Calculated properties

compound & symmetry & system & functional & remark & result \\
\hline
gaseous AlMe2(NEtMe) & - & name: (ethylmethylamido)dimethylaluminium & G0W0@ωB97X-D3(BJ)//ωB97X-D3(BJ) & not checked against measurements & binding energy of occupied level 8, counted from the highest, with levels of like energy grouped 13.8 eV; binding energy of occupied level 9, counted from the highest, with levels of like energy grouped 14.1 eV; binding energy of occupied level 10, counted from the highest, with levels of like energy grouped 14.7 eV; binding energy of occupied level 11, counted from the highest, with levels of like energy grouped 15.6 eV; binding energy of occupied level 12, counted from the highest, with levels of like energy grouped 16.3 eV; binding energy of occupied level 13, counted from the highest, with levels of like energy grouped 19.3 eV \\
atomic P adsorbed on Al/Cu-terminated θ-CuAl2(101) & - & - & optB88-vdW//rev-vdW-DF2 & the same calculation in rev-vdW-DF2 missed its lab check & formation energy w.r.t. PH$_3$(g) + H$_2$(g) -0.75 eV \\
MeOH adsorbed on bare 4H-SiC(11-20) & - & coverage 0.93 per nm², intact & RPBE-D3//r2SCAN+rVV10 & the same calculation in r2SCAN+rVV10 missed its lab check; at best metastable, as a reacted form is lower in r2SCAN+rVV10 & adsorption energy, defined as E(adsorbate/surface) − E(surface) − E(free adsorbate) -1.51 eV \\
monoclinic ZrO$_2$ & - & Nb-F pair (Nb$_{Zr}$–F$_{i}$), charge -1, spin 1/2, about C1 symmetry, nucleus: Nb with 7 O at 1.97 to 2.39 Å, part of the defect and with the most spin & r2SCAN on HSE06 geometries & - & local spin population from Voronoi analysis 0.738 electrons \\
a-InZnO (In:Zn = 2:1) & - & Zn atom (bonded to 5 O; 2.81 Å from the defect) at interstitial H (charge -1; as a hydroxyl; nearest metals Zn at 2.4 Å, In at 2.5 Å, Zn at 2.8 Å, Zn at 2.8 Å and Zn at 2.9 Å) & LAK on r2SCAN geometries & such values missed their lab check; a learned potential made the glass; it may ionize in a larger cell; metals trap two of the electrons, and in HSE06 such forms are almost never as stable as charge +1; includes a lasting rearrangement of the glass & C_Q(⁶⁷Zn) -23.1 MHz \\
gas-phase dissociative electron attachment e⁻ + PdMe2(PMe3) → PdMe(PMe3)⁻ + CH3 & - & - & B2GP-PLYP-D3(BJ)//ωB97X-D3(BJ) & not checked against measurements & thermochemical reaction threshold ΔE(0 K) 0.44 eV \\
β-Si3N4(0001) with 6.0 F and 6.0 NH per nm² & - & Ta atom (bonded to 5 Cl, and to F of the surface) of intact adsorbed TaCl5, coverage 0.67 per nm² & r2SCAN ΔSCF on r2SCAN+rVV10 geometries & not checked against measurements; less sure for a transition metal in a compound & Ta 4f7/2 XPS shift due to initial-state effects, relative to Ta with 5 bonded Cl neighbors in TaCl$_5$ vapor -0.07 eV \\
ligand-exchange pathway from Sc(CH$_3$)$_2$Cl + Al(CH$_3$)$_3$ to Sc(CH$_3$)$_3$ + Al(CH$_3$)$_2$Cl in the gas phase & - & - & ωB97X-D3(BJ) & - & ΔS of reaction at 1 bar and 298 K 13.9 J/(mol K); ΣZPE(products) − ΣZPE(reactants) -4.2 kJ mol⁻¹ \\
reaction TiCl$_3$(NSi$_2$H$_6$)(g) + e⁻ → TiCl$_3$⁻(g) + NSi$_2$H$_6$(g) & - & - & CCSD(T)//ωB97X-D3(BJ) & not checked against measurements; a large triples correction & thermochemical reaction threshold ΔE(0 K) 2.11 eV \\
amorphous In-Ga-Zn oxide (In:Ga:Zn = 1:4:1) & - & O atom (neighbours Ga at 1.86 Å (which has 5 O), Ga at 1.87 Å (5 O), Ga at 1.94 Å (5 O); 2.64 Å from the defect) at an O vacancy (charge 0; the missing O was bonded to 1 In, 1 Ga and 1 Zn; nearest metals In at 2.3 Å, Zn at 2.3 Å, Ga at 2.6 Å, Ga at 2.6 Å and Zn at 3.2 Å), 1 eV broadening, energy scale calibrated to ZnO's measured peak & LAK with a full core hole on r2SCAN geometries & not checked against measurements; a learned potential made the glass; it may ionize in a larger cell; includes a lasting rearrangement of the glass & peak absorption cross section at the oxygen K edge (1st peak out of 3) 1.18 Mb; O K-edge XANES peak height (absolute cross section, 2nd of 3 peaks) 0.51 Mb; O K-edge absorption cross section at the 3rd of 3 peaks 1.10 Mb \\
reaction Ru(dmpd)2* + H* → Ru(dmpd)* + Hdmpd* on Ru(0001) & - & Hdmpd: 2,4-dimethyl-1,3-pentadiene, dmpd: 2,4-dimethylpentadienyl & harmonic transition-state theory on RPBE//rev-vdW-DF2 & the path may rise further; the barrier may be far too high, as the path may not begin at the reactant's lowest pose; only an estimate, as no saddle converged & 200 °C forward rate constant per site at unit coverages, log10(k/s⁻¹) 5.4; 300 °C forward rate constant per site at unit coverages, log10(k/s⁻¹) 6.6; 400 °C forward rate constant per site at unit coverages, log10(k/s⁻¹) 7.4; log10(k$_{rev}$/s⁻¹) at 300 °C, per site at unit coverages -7.8 \\
polar orthorhombic (Pca21) ZrO$_2$ with Y on 6.25% of the cation sites and W on 3.12% of the cation sites & - & cell and ions relaxed to zero stress, single Zr$_{29}$Y$_2$WO$_{64}$ SQS cell & DFT (r2SCAN) & not checked against measurements & unit-cell dimension a 5.297 Å; lattice parameter b 5.085 Å; c 5.110 Å \\
gaseous InCp3 & - & name: tris(cyclopentadienyl)indium & ωB97M-V without VV10//ωB97X-D3(BJ) & not checked against measurements & average static electronic dipole polarizability 30.4 Å³ \\
model 2 of the GeO$_2$/Ge(001) interface & - & added F atom (bonded to 1 Ge at 1.73 Å; 2.5 Å into the amorphous GeO2 from the interface) at a Ge dangling bond (backed by two O and one Ge) with added F (charge 0; 1.7 Å into the amorphous GeO2 from the interface) in a stack & PBEsol ΔSCF on HSE06 geometries & atoms' shifts narrowly missed their lab check; one small model of the interface & F 1s peak position in binding energy (zero at the Ge VBM, one-point experimental calibration) 684.57 eV \\
tetragonal GeO$_2$ & - & Al-Al pair (Al$_{Ge}$–Al$_{Ge}$), charge 0, spin 1, about Cs symmetry, nucleus: Al with 6 O at 1.82 to 1.98 Å, part of the defect, 1.98 Å from the atom with the most spin & hybrid DFT (HSE06) & - & ²⁷Al C$_Q$ 4.45 MHz; quadrupole asymmetry parameter 0.87; local spin population from Voronoi analysis -0.013 electrons; s-orbital spin population in the atom's PAW sphere -0.003 electrons; integrated p spin density inside the atomic PAW sphere -0.007 electrons; d-orbital spin population in the atom's PAW sphere -0.003 electrons \\
single-electron reduction [VOF$_3$(HF)(H$_2$O)] → [VF$_4$(OH)(H$_2$O)]⁻ in aqueous solution & - & - & ωB97M-V/SMD//B3LYP-D4 with no outer waters and a literature proton hydration energy & this method missed its lab check; the method's mean absolute error on like measurements is 0.49 V & standard-state reduction potential referenced to SHE 1.42 V \\
F-transfer step from adsorbed CH$_3$F to the Rh(100) surface, CH$_3$F* → CH$_3$* + F* & - & - & RPBE//rev-vdW-DF2 & a lower path, on which other bonds change too, may exist; the reactant is unbound in this method, so this means little & forward barrier E$_a$,fwd, referenced to the adsorbed reactant 1.61 eV \\
monoclinic HfO2 & P21/c & In on Hf's site next to Lu on Hf's site, net spin 1 μB at charge -1 and 0 μB at charge -2, in a metastable form at charge -1 & hybrid DFT (HSE06) & one charge is never the lowest (negative U); the pair isn't bound at some charges; the host also self-traps holes; from an extrapolated curve; such barriers missed their lab check, and real ones can be far lower & classical barrier for hole capture at charge state -2 (configuration-coordinate diagram) 0.02 eV; Marcus activation energy for hole capture by the defect in charge state -2 0.04 eV \\
reaction Ir(C2H4)2(acac)* → Ir(CH3C(O)CC(CH3)O)(C2H4)2* + H* on Ir(111) precovered with 5.0 C2H5 per nm² & - & 1.61 nm² cell, acac: acetylacetonate & harmonic transition-state theory on r2SCAN+rVV10//rev-vdW-DF2 & the same calculation in rev-vdW-DF2 missed its lab check on clean surfaces' barriers; the barrier may be far too high, as the top wasn't joined to the reactant; no saddle, as the path falls straight to the products; may be too fast, as any rise to the separated fragments isn't counted & decadic logarithm of the forward rate coefficient in s⁻¹ at 200 °C -9.4; decadic logarithm of the forward rate coefficient in s⁻¹ at 300 °C -6.1; decadic logarithm of the forward rate coefficient in s⁻¹ at 400 °C -3.7 \\
SiH2I adsorbed on Si-terminated tetragonal MoSi2(112) precovered with 3.6 (Cp) per nm² & - & 1.65 nm² cell & optB88-vdW//rev-vdW-DF2 & the same calculation in rev-vdW-DF2 missed its lab check on clean surfaces; the layer rearranges into a higher form than its reference, and a lower one may exist; the search may have missed a lower arrangement of the layer; the clean surface's cell may differ in width & change in adsorption energy relative to the clean surface (positive = weaker binding) 0.94 eV \\
α-cristobalite SiO2(101) with 4.9 single silanols per nm² & - & band of the Si-O stretch of OH bonded to Hf and Si (one mode per cell) at the reacting site before the step O-HfBr3* + H2S → O-HfBr2(SH)* + HBr (earlier: HfBr4 binds at O-H and loses Br as HBr), 1.6 nm² cell & DFT (PBEsol) & such values missed their lab check in r2SCAN+rVV10; less sure, as it couples to atoms that were held & ω$_{harm}$ 804 cm^-1 \\
CH$_3$N(CH)CH$_2$(ads) → CH$_3$NCH$_2$(ads) + CH(ads) on Ni$_2$Al$_3$(10$\bar{1}$1) with Al termination & - & - & rev-vdW-DF2 & this method missed its lab check & forward barrier E$_a$,fwd, referenced to the adsorbed reactant 1.03 eV \\
aqueous GaF$_2$(H$_2$O)-OGa(OH)$_2$(H$_2$O) + HF + H$_3$O⁺ reaction (Ga–O cleavage, Ga$_2$O$_3$ cluster model) & - & 3 additional H2O treated explicitly, pre-associated etchant at 1 mol dm⁻³, initial addition of the new group to the metal as an alternative to the lowest route found & r2SCAN-D4/SMD//B3LYP-D4 & this method missed its lab check; the metal has fewer neighbors than in many solids, so may react far more easily than its film; the metal may hold too few waters; ωB97M-V's barriers on metals are below measured ones; forms with a further bridge, which can be much lower, were left out & largest free energy barrier at 25 °C measured from the reactants or any preceding minimum 46.7 kJ mol⁻¹ \\
the reaction CH2CNCCH* → CHCN* + CH2C* on Co/Si-terminated CoSi2(110) & - & - & harmonic transition-state theory on RPBE//rev-vdW-DF2 & the barrier may be far too high, as the path may not begin at the reactant's lowest pose & decadic logarithm of the forward rate coefficient in s⁻¹ at 200 °C 1.3; decadic logarithm of the forward rate coefficient in s⁻¹ at 300 °C 3.5; decadic logarithm of the forward rate coefficient in s⁻¹ at 400 °C 5.1; log10(k$_{rev}$/s⁻¹) at 300 °C, per site at unit coverages 3.3; base-10 logarithm of the reactive sticking coefficient at 300 °C 0.0 \\
amorphous Ga2O3 & - & reaction Ga-O + H2 → Ga-H + H-O of one molecule with one Ga-O bond, at one 1.78 Å bond picked for a low transition state and for a low product, with the attacked Ga bonded to 4 O, and the leaving O to 2 Ga at an angle of 140° to the bond & PBE0-D3(BJ) on r2SCAN+rVV10 geometries & a learned potential made the glass; reducing the cations instead may be far more favourable; the attacked bond doesn't fully break & theoretical supercell bandgap at the Γ point in the transition state 4.35 eV; theoretical Γ–Γ gap of the periodic cell in the product configuration 4.64 eV \\
the first intermediate in the aqueous cleavage of the Si-O bond of Si(OH)3-OB(OH)3⁻ (a cluster model of borosilicate glass) by HF with HCl & - & 3 further explicit waters, etchant at 1 mol/L, its parts already together, associative path; at this point: adduct & ωB97M-V/SMD//B3LYP-D4 & - & Si-O WBO (bond to leaving group) 0.69; IAO atomic charge at the Si centre 1.91 e; leaving O atom charge (IAO) -0.90 e; Wiberg bond index of the newly formed Si–F bond 0.48 \\
rutile SnO2 & P42/mnm & Hg on Sn's site, net spin 2 μB at charge 0 and 1 μB at charge -1 & hybrid DFT (HSE06) & from an extrapolated curve; such barriers missed their lab check, and real ones can be far lower & classical e⁻ capture barrier (CCD curve crossing, q$_{initial}$ = 0) 0.09 eV \\
porous organosilicate glass (SiCOH) with two methyl groups to three Si (modelled as Si27C18O45H54) & - & reaction Si-O + H2S → Si-SH + H-O of one molecule with one Si-O bond, lowest found in a search over such bonds & PBE0-D3(BJ) on r2SCAN+rVV10 geometries & barely checked against measurements; the glass is a bond-switching model; probably about 0.2 eV too low, to judge by coupled cluster on molecules & ΔE‡ (relative to the separated gas molecule and glass) 1.40 eV \\
Ag at the Σ7 (321)[-111] symmetric tilt grain boundary in bcc Mo & - & substituting for Mo, 1.08 solute atoms per nm² & LAK + Landauer transport & the same calculation in r2SCAN missed its lab check on pure metals' clean boundaries; may not be converged & impurity-induced excess boundary resistance (resistance × area) 0.064 fΩ m²; RA product 0.866 fΩ m²; ⟨R⟩, average electron reflection probability 49.8 %; Landauer–Büttiker conductance per unit area 0.5751 ×10¹⁵ S/m² \\
first intermediate in the aqueous cleavage of the Si-O bond of Si(OH)3-OB(OH)2 (a cluster model of borosilicate glass) by HF2⁻ with NH4⁺ & - & 3 further explicit waters, etchant at 1 mol/L, its parts already together, associative path; at this point: adduct & ωB97M-V/SMD//B3LYP-D4 & - & Si-O WBO (bond to leaving group) 0.54; IAO atomic charge at the Si centre 1.91 e; leaving O atom charge (IAO) -0.89 e; Wiberg bond index of the newly formed Si–F bond 0.49 \\
reaction Ru(Me-amd)* → Ru(CH3NC(CH3)NCH2)* + H* on Al/Ru-terminated RuAl(110) & - & Me-amd: N,N'-dimethylacetamidinate & r2SCAN+rVV10//rev-vdW-DF2 & the same calculation in rev-vdW-DF2 missed its lab check; the slab's lower magnetic state isn't used & forward barrier E$_a$,fwd, referenced to the adsorbed reactant 0.44 eV \\
the gas-phase ligand exchange In(CH3)3 + BBr3 → In(CH3)2Br + BBr2CH3 & - & - & ωB97X-D3(BJ) & - & ΔS of reaction at 1 bar and 298 K 1.5 J/(mol K); ΣZPE(products) − ΣZPE(reactants) 6.4 kJ mol⁻¹ \\